Task: estimate the MACE-MPA-0 (machine-learned potential) result for a (010)-oriented surface of Cu6NiPt in C2/m (5.5 Å film).
Answer: surface energy 1.51 J/m²

Task: estimate the DFT-HSE06 result for S substituting for Te (6-fold site) in Nb3Te4 in P63/m (1 in 16).
Answer: density of states within about 0.4 eV of the Fermi level 0.282 states/eV per atom